HSE06 with spin–orbit coupling gives hole transport in K2Cd(N3)4 (C2/m) a Seebeck coefficient S at T = 900 K and doping concentration 1e+18 cm⁻³ of 805 uV/K, a Seebeck coefficient S at T = 900 K and doping concentration 1e+19 cm⁻³ of 607 uV/K, a Seebeck coefficient S at T = 900 K and doping concentration 1e+20 cm⁻³ of 409 uV/K and a Seebeck coefficient S at T = 900 K and doping concentration 1e+21 cm⁻³ of 212 uV/K.

r²SCAN+rVV10 gives La3AgGeTe7 (P63) (at 600 K) a κ_L along a in a single 100 nm grain of 0.51 W/(m K), a lattice contribution to the thermal conductivity along b within one grain of size 100 nm of 0.51 W/(m K) and a lattice contribution to the thermal conductivity along c within one grain of size 100 nm of 0.55 W/(m K).

DFT (r2SCAN) gives Sr2ZnS3 (Pnma) (remark: without LO-TO splitting) a top zone-centre optical mode of 330 1/cm.

r²SCAN+U predicts that Ni3Mo2O8(TeO3) (C2/m) has a magnetic moment per atom of 0.00 Bohr magnetons per atom.

HSE06 with spin–orbit coupling predicts that anti-bixbyite Zn3N2 has an intrinsic electrical conductivity divided by the relaxation time at 600 K of 0.00090 ×10¹⁸ per Ω m s and an intrinsic electrical conductivity divided by the relaxation time at 900 K of 0.032 ×10¹⁸ per Ω m s.

DFT (r2SCAN) predicts that Li2Ba2US5 (C2/m) (at 300 K) has a median group speed of heat-carrying modes in the direction of poorest heat conduction of 1.2 km s⁻¹ and a median τ of heat-carrying phonons along the direction of lowest κ of 19 ps.

r²SCAN+U and PBEsol+U predicts that Ba3Cr2WO9 (P63/mmc) has an electronic dielectric constant of 5.59, a lattice contribution to the static dielectric constant of 13.3, a refr. index of 2.37, a n_max − n_min of 0.079, a reflectivity below the band gap of 0.165 and an electronic contribution to the polarizability of 28.6 Å³ per formula unit.

DFT (r2SCAN) predicts that Cu3PSe4 (I-42m) (at 300 kelvin) has a lattice heat conductivity of 3.3 W/(m K), a κ_lat without phonon-isotope scattering of 3.4 W/(m K), a lattice contribution to the thermal conductivity with 100 nm grains of 1.7 W/(m K), a phononic thermal diffusivity of 1.8 mm²/s, a heat capacity at constant volume (C_v) of 1.90 MJ/(m³ K) and a heat-capacity-weighted relative anharmonic linewidth (% of phonon frequency) of 3.9.